First-principles data

| compound | space group | case | method | remark | result |
|---|---|---|---|---|---|
| Ti2SiPTe2 | #115 | - | optB88-vdW | - | formation energy -0.70 eV atom⁻¹ |
| Ti4NiAg | #123 | - | r²SCAN | - | electronic density of states near the Fermi level (within about 0.2 eV) 0.663 states/eV per atom |
| Zn3As2 | #167 | - | LAK | - | electronic density of states near the Fermi level (within about 0.2 eV) 0.023 states/eV per atom |
| Pb5STe4 | #166 | biaxial ε∥ = +0.75%, (11-20) plane | GFN1-xTB (tight binding) | - | atomic volume 28.8 A^3/atom |
| RhZn2Ga | #11 | biaxial ε∥ = +1%, (001) plane | PET-MAD-S 1.6 (machine-learned potential) | - | atomic volume 14.1 A^3/atom |
| BeLi2F4 | #121 | - | r²SCAN | - | CBM effective mass 0.75 m₀ |
| C16H11N3 | #2 | under 1 GPa pressure | rVV10 | - | hole effective mass mh* harmonically averaged over directions 1.879 m₀ |
| InGa3N2As2 | #160 | under 4 GPa pressure | r²SCAN | doubtful: the cell's symmetry or starting geometry may have kept it from a lower structure | atomic volume 17.2 A^3/atom |
| Mn3CoMoGe3 | #182 | - | MACE-MPA-0 (machine-learned potential) | - | formation energy -0.09 eV atom⁻¹ |
| Li2LaSbTe3S | #6 | - | HSE | - | theoretical direct gap Eg,dir 1.909 eV; hole effective mass mh* harmonically averaged over directions 0.301 m₀ |
| Ir4CoAl5 | #123 | - | SevenNet-0 (machine-learned potential) | - | formation energy -0.89 eV atom⁻¹ |
| Pb4CdTe5 | #139 | - | HSE | - | a-axis length 4.567 Å; c-axis length 31.97 Å; mass per unit volume 7.867 g/cm³; mean nearest-neighbour (NN) spacing 3.116 Å; smallest first-neighbour distance of cadmium 2.998 Å; longest Cd bond length in the first coordination shell 3.229 Å |
| Fe6BSi2 | #189 | (0001) biaxial strain, ε∥ = +3%, ε⊥ = 0 | PBEsol+DMFT | - | largest screened d-shell local moment in the paramagnetic phase 1.665 Bohr magnetons; max. instantaneous d moment 2.225 Bohr magnetons; quasiparticle mass enhancement factor m*/mb 3.895 |
| LaY2RhPd2Ge3 | #38 | - | MACE-MPA-0 (machine-learned potential) | without LO-TO splitting | top zone-centre optical mode 193 cm-1 |
| Rh2Pt5 | #12 | -1% strain applied along the [100] axis | r²SCAN | - | longest Pt bond length in the first coordination shell 2.815 Å; strain averaged over the two transverse directions 0.379 % |
| C10H8N6 | P21 | at 0.5 GPa | HSE06+D3 | - | theoretical band gap 4.85 eV |